Computed values

Within RPBE//r2SCAN+rVV10, the reaction H2S(g) → S(surface) + H2(g) on aluminum (110) surface, bare before adsorption, with 6.7 × 10¹⁴ S atoms/cm² adsorbed (cell area 0.90 nm²) (remark: r2SCAN+rVV10 missed its lab check; a rebuilt layer, which a real surface needn't reach) is found to have a mean reaction energy (from zero up to this coverage) of -1.47 eV.

Within r2SCAN+rVV10, the reaction HF(g) → HF(surface, split or whole) on HF/AlN(101̄0) (2.2 molecules nm⁻² adsorbed on the clean surface) (cell area 0.93 nm²) (remark: not checked against measurements) is found to have a mean reaction energy (from zero up to this coverage) of -3.92 eV and a mean reaction energy (from 1.1 per nm² up to this coverage) of -4.16 eV.

Within RPBE//r2SCAN+rVV10, the reaction 1/2 F2(g) → F(surface) on Ru(0001), with a quarter layer of O in hcp hollows (2×2), after adsorbing 15.9 F per nm² (1.01 nm² cell) (remark: r2SCAN+rVV10 missed its lab check; a rebuilt layer, which a real surface needn't reach) is found to have a mean reaction energy (from zero up to this coverage) of -2.09 eV and a mean reaction energy (from 11.9 per nm² up to this coverage) of -1.51 eV.

The reaction OH(surface) + HCl(g) → Cl(surface) + H2O(g) on amorphous HfO₂ with an initial OH coverage of 6.7 nm⁻², after substitution of 6.7 OH/nm² by Cl (cell area 1.20 nm²) was studied in HSE06//r2SCAN+rVV10 (remark: not checked against measurements; a rebuilt layer, which a real surface needn't reach; one patch of a glass that a learned potential made), where its mean reaction energy (from zero up to this coverage) equals -0.08 eV and its mean reaction energy (from 5.0 per nm² up to this coverage) equals 0.44 eV.

The reaction HF(g) → HF(surface, split or whole) on Si(110):H with one H on every top-layer Si atom, after uptake of 4.8 HF per nm² (cell area 1.25 nm²) was studied in rev-vdW-DF2//r2SCAN+rVV10 (remark: r2SCAN+rVV10 missed its lab check on metals; a rebuilt layer, which a real surface needn't reach), where its mean reaction energy (from zero up to this coverage) equals -1.07 eV and its mean reaction energy (from 3.2 per nm² up to this coverage) equals -1.28 eV.

The reaction NH2(surface) + 1/2 Cl2(g) → Cl(surface) + 1/2 N2(g) + H2(g) on restructured amorphous Si₃N₄ surface bearing NH₂ and NH following exchange of 3.4 NH₂ per nm² for chlorine (cell area 1.16 nm²) was studied in HSE06//r2SCAN+rVV10 (remark: not checked against measurements; a rebuilt layer, which a real surface needn't reach; its edge-sharing tetrahedra may be unusually reactive; one patch of a glass that a learned potential made), where its mean reaction energy (from zero up to this coverage) equals -0.23 eV.

Within rev-vdW-DF2//r2SCAN+rVV10, the reaction OH(surface) + HCl(g) → Cl(surface) + H2O(g) on rearranged OH-terminated amorphous InGaZnO₄ with 0.9 OH/nm² replaced by Cl (cell area 1.16 nm²) (remark: not checked against measurements; one patch of a glass that a learned potential made) is found to have a mean reaction energy (from zero up to this coverage) of -0.93 eV.

The reaction H(surface) + HF(g) → F(surface) + H2(g) on 4H-SiC(0001), with one H on each top Si atom, after replacing 6.1 H per nm² by F (0.98 nm² cell) was studied in HSE06//r2SCAN+rVV10 (remark: r2SCAN+rVV10 missed its lab check on metals; on the hexagonally stacked one of this polytype's two terraces), where its mean reaction energy (from zero up to this coverage) equals -1.14 eV and its mean reaction energy (from 3.1 per nm² up to this coverage) equals -1.12 eV.